First-principles data

* heavily doped InAs (F-43m) with 3.12% substitution of In by Sn ([Sn] = 5.6×10²⁰ cm⁻³), neutral dopant repeated periodically, cell clamped at the dopant-free r2SCAN+rVV10 lattice, SO coupling ignored: DFT (r2SCAN) (remark: not checked against measurements) rigid-band Fermi level above the CBM of the pristine host at the same electron density 1.313 eV, density of states at E$_{F}$ with the host bands unperturbed and E$_{F}$ shifted to give the same electron concentration 3.1e+21 per eV per cm³
* Nb-substituted InGaZnO$_{4}$ (R3m, 11.1% of the Zn sublattice, 1.4×10²¹ cm⁻³), layered Ga/Zn ordering, periodically repeated neutral impurities, r2SCAN lattice of the pure host crystal, spin-orbit coupling not included: LAK on r2SCAN geometries (remark: not checked against measurements) rigid-band Fermi level above the CBM of the pristine host at the same electron density 1.309 eV, density of states at E$_{F}$ with the host bands unperturbed and E$_{F}$ shifted to give the same electron concentration 2.1e+21 per eV per cm³
* Mo-doped In$_{2}$O$_{3}$ (Ia-3, 6.25% of In sites substituted, 1.9×10²¹ cm⁻³), uncharged dopants in a regular array, each next to 6 oxygen atoms, r2SCAN lattice as before doping, point symmetry -3 at the dopant, SOC ignored: LAK on r2SCAN geometries (remark: not checked against measurements; another form is close in energy, and other methods may prefer it; dopant states pin the Fermi level, so the carrier count is an estimate) rigid-band Fermi level above the CBM of the pristine host at the same electron density 0.359 eV, density of states at E$_{F}$ with the host bands unperturbed and E$_{F}$ shifted to give the same electron concentration 5.3e+20 per eV per cm³
* Zr-substituted InGaZnO$_{4}$ (R3m, 25% of the Ga sublattice, 3.1×10²¹ cm⁻³), layered Ga/Zn ordering, periodically repeated neutral impurities, r2SCAN lattice of the pure host crystal, spin-orbit coupling not included: LAK on r2SCAN geometries (remark: not checked against measurements) height of the Fermi level above the conduction band bottom in the undoped crystal with the same free-electron density and a uniform neutralising background 1.961 eV
* Zr-substituted InGaZnO$_{4}$ (R3m, 11.1% of the Zn sublattice, 1.4×10²¹ cm⁻³), layered Ga/Zn ordering, periodically repeated neutral impurities, r2SCAN lattice of the pure host crystal, spin-orbit coupling not included: TASK on r2SCAN geometries (remark: not checked against measurements) Fermi level relative to the conduction band minimum 1.756 eV
* Zr-doped β-Ga$_{2}$O$_{3}$ (C2/m, 1.67% of Ga sites substituted, 6.3×10²⁰ cm⁻³), periodically repeated neutral dopants, site with 6 O neighbors, r2SCAN lattice constants of the pristine host, no SOC: TASK on r2SCAN geometries (remark: not checked against measurements) height of the Fermi level above the conduction band bottom in the undoped crystal with the same free-electron density and a uniform neutralising background 0.776 eV
* heavily doped Si (Fd-3m) with As substituting for 1.85% of the host atoms (9.2×10²⁰ cm⁻³), periodically doped with neutral impurities, r2SCAN cell parameters from before doping, excluding SOC: LAK on r2SCAN geometries (remark: not checked against measurements; the Fermi level is uncertain) Fermi level relative to the conduction band minimum 0.254 eV
* InGaZnO$_{4}$ (space group R3m) with 6.25% Ti substitution on the Ga sublattice (7.7×10²⁰ cm⁻³), layered Ga/Zn ordering, periodically repeated neutral impurities, r2SCAN lattice of the pure host crystal, spin-orbit coupling not included: DFT (r2SCAN) (remark: not checked against measurements) Fermi level relative to the conduction band minimum 0.965 eV
* H-doped SnO$_{2}$ (P42/mnm, 1.04% of O sites substituted, 5.7×10²⁰ cm⁻³), periodically doped with neutral impurities, r2SCAN cell parameters from before doping, excluding SOC: LAK on r2SCAN geometries (remark: not checked against measurements) height of the Fermi level above the conduction band bottom in the undoped crystal with the same free-electron density and a uniform neutralising background 0.862 eV
* heavily doped Ge (Fd-3m) with Bi substituting for 1.56% of the host atoms (6.8×10²⁰ cm⁻³), periodic neutral impurities, r2SCAN lattice of the undoped host, spin-orbit coupling neglected, conduction band minimum taken at the L point: HSE06 on r2SCAN geometries (remark: not checked against measurements; the sampled k-points may miss some valleys) Fermi level relative to the conduction band minimum 0.399 eV
* C2/m β-Ga$_{2}$O$_{3}$ with 2.78% Br-for-O substitution (1.6×10²¹ dopants per cm³), periodic array of neutral dopants, site beside 3 Ga (1 of them tetrahedral), at the undoped r2SCAN lattice, no spin-orbit coupling: TASK on r2SCAN geometries (remark: not checked against measurements; forms that distort the whole host were lower) rigid-band Fermi level above the CBM of the pristine host at the same electron density 1.279 eV, density of states at E$_{F}$ with the host bands unperturbed and E$_{F}$ shifted to give the same electron concentration 2.4e+21 per eV per cm³
* C2/m β-Ga$_{2}$O$_{3}$ with 4.17% Ta-for-Ga substitution (1.6×10²¹ dopants per cm³), periodically repeated neutral dopants, site with 6 O neighbors, r2SCAN lattice constants of the pristine host, no SOC: DFT (r2SCAN) (remark: not checked against measurements) height of the Fermi level above the conduction band bottom in the undoped crystal with the same free-electron density and a uniform neutralising background 1.364 eV
* tetragonal SnO$_{2}$ (P42/mnm) with 6.25% of the Sn atoms replaced by P (1.7×10²¹ cm⁻³), periodically doped with neutral impurities, r2SCAN cell parameters from before doping, excluding SOC: LAK on r2SCAN geometries (remark: not checked against measurements; the Fermi level is uncertain) Fermi level relative to the conduction band minimum 1.577 eV
* heavily doped Ge (Fd-3m) with P substituting for 1.85% of the host atoms (8.1×10²⁰ cm⁻³), periodic neutral impurities, r2SCAN lattice of the undoped host, spin-orbit coupling neglected, conduction band minimum taken at the L point: DFT (r2SCAN) (remark: not checked against measurements) rigid-band Fermi level above the CBM of the pristine host at the same electron density 0.436 eV, density of states at E$_{F}$ with the host bands unperturbed and E$_{F}$ shifted to give the same electron concentration 5e+21 per eV per cm³
* zinc-blende SiC (3C, F-43m) with 3.12% Bi substitution on the Si sublattice (1.5×10²¹ dopants/cm³), periodically doped with neutral impurities, r2SCAN cell parameters from before doping, excluding SOC: TASK on r2SCAN geometries (remark: not checked against measurements) Fermi level relative to the conduction band minimum 0.664 eV
* bulk ZnO (P63mc) in which indium occupies 6.25% of the zinc positions (impurity density 2.6×10²¹ cm⁻³), periodically doped with neutral impurities, r2SCAN cell parameters from before doping, excluding SOC: HSE06 on r2SCAN geometries (remark: not checked against measurements) rigid-band Fermi level above the CBM of the pristine host at the same electron density 1.760 eV, density of states at E$_{F}$ with the host bands unperturbed and E$_{F}$ shifted to give the same electron concentration 3.1e+21 per eV per cm³
* SiC (polytype 4H, P63mc) with 3.8×10²⁰ cm⁻³ of Sb impurities at 0.781% occupancy of the Si sublattice, charge-neutral periodic doping, hexagonal site bonded to 4 carbon atoms, cell fixed to the undoped r2SCAN lattice, dopant site symmetry 3m, no spin-orbit interaction: LAK on r2SCAN geometries (remark: not checked against measurements; another form is close in energy, and other methods may prefer it) height of the Fermi level above the conduction band bottom in the undoped crystal with the same free-electron density and a uniform neutralising background 0.207 eV
* In$_{2}$O$_{3}$ in the Ia-3 structure with 2.08% substitution of O by F (9.5×10²⁰ cm⁻³), periodically doped with neutral impurities, r2SCAN cell parameters from before doping, excluding SOC: DFT (r2SCAN) (remark: not checked against measurements) height of the Fermi level above the conduction band bottom in the undoped crystal with the same free-electron density and a uniform neutralising background 1.212 eV
* heavily doped SiGe (F-43m) with 3.12% substitution of Ge by P ([P] = 7.3×10²⁰ cm⁻³), ordered alloy supercell, periodic charge-neutral doping, pristine r2SCAN lattice constants, SOC not included: TASK on r2SCAN geometries (remark: not checked against measurements) Fermi level relative to the conduction band minimum 0.224 eV
* In$_{2}$O$_{3}$ in the Ia-3 structure with 1.56% substitution of In by Sn (4.8×10²⁰ cm⁻³), uncharged dopants in a regular array, each next to 6 oxygen atoms, r2SCAN lattice as before doping, point symmetry -3 at the dopant, SOC ignored: TASK on r2SCAN geometries (remark: not checked against measurements; another form is close in energy, and other methods may prefer it) Fermi level relative to the conduction band minimum 0.757 eV